First-principles data

According to GGA-PBEsol, Ag₃IrAu₂ (P4/mmm) has a single-crystal elastic constant C33 of 194.5 GPa, a single-crystal elastic constant C44 of 51.09 GPa, an orientationally averaged unscreened plasma frequency of 5.913 eV, an in-plane Drude plasma frequency of 6.768 eV, an unscreened plasma frequency along c of 3.643 eV and a ⟨ρλ⟩ (orientational average) of 9.870 10⁻¹⁶ Ω m².
According to GGA-PBEsol, HfZrSc2Ga4Sb4 (I4mm) has a single-crystal elastic constant C33 of 121.5 GPa, a single-crystal elastic constant C44 of 15.51 GPa, a maximum zone-centre vibrational frequency of the computational cell of 256.4 cm⁻¹, a mixing energy relative to HfSc₃Ga₄Sb₄ and HfZr₃Ga₄Sb₄ in the I4mm structure of 16.51 meV atom⁻¹, a Voigt-Reuss-Hill Poisson ratio ν_VRH of 0.332 and a speed of sound (longitudinal, polycrystalline) of 4.064 km/s.
At the GGA-PBEsol level, Sc₂YAlO₆ (R3̄) shows a single-crystal elastic constant C33 of 231.2 GPa, a single-crystal elastic constant C44 of 59.61 GPa, a Voigt-Reuss-Hill Poisson ratio ν_VRH of 0.274, a speed of sound (longitudinal, polycrystalline) of 7.903 km/s, a shear sound speed (polycrystalline) of 4.411 km/s and an elastic Debye temperature θ_D of 644.5 K.
At the GGA-PBEsol level, Ca₂LaAlN (P4/mmm) shows a single-crystal elastic constant C33 of 120.1 GPa, a single-crystal elastic constant C44 of 44.49 GPa, an orientationally averaged unscreened plasma frequency of 2.891 eV, an in-plane Drude plasma frequency of 2.995 eV, an unscreened plasma frequency along c of 2.670 eV and a ⟨ρλ⟩ (orientational average) of 17.63 10⁻¹⁶ Ω m².
At the GGA-PBEsol level, NaGaSi (P6₃/mmc) shows a single-crystal elastic constant C33 of 35.95 GPa, a single-crystal elastic constant C44 of 11.48 GPa, a Voigt-Reuss-Hill Poisson ratio ν_VRH of 0.220, a speed of sound (longitudinal, polycrystalline) of 4.985 km/s, a shear sound speed (polycrystalline) of 2.986 km/s and an elastic Debye temperature θ_D of 349.6 K.
According to rev-vdW-DF2, Ba3Sb2 (P-3m1) has a single-crystal elastic constant C33 of 33.15 GPa, a single-crystal elastic constant C44 of 16.03 GPa, a Voigt-Reuss-Hill Poisson ratio ν_VRH of 0.302, a speed of sound (longitudinal, polycrystalline) of 2.992 km/s, a shear sound speed (polycrystalline) of 1.593 km/s and an elastic Debye temperature θ_D of 148.4 K.
At the GGA-PBEsol level, Ca₈AgPd₃ (P422) shows a single-crystal elastic constant C33 of 44.15 GPa, a single-crystal elastic constant C44 of 11.88 GPa, a Voigt-Reuss-Hill Poisson ratio ν_VRH of 0.330, a speed of sound (longitudinal, polycrystalline) of 3.880 km/s, a shear sound speed (polycrystalline) of 1.955 km/s and an elastic Debye temperature θ_D of 217.0 K.
At the r2SCAN meta-GGA level, CaRhGa (P4/nmm) shows a single-crystal elastic constant C33 of 75.61 GPa, a single-crystal elastic constant C44 of 29.40 GPa, a Voigt-Reuss-Hill Poisson ratio ν_VRH of 0.242, a speed of sound (longitudinal, polycrystalline) of 4.335 km/s, a shear sound speed (polycrystalline) of 2.528 km/s and an elastic Debye temperature θ_D of 302.3 K.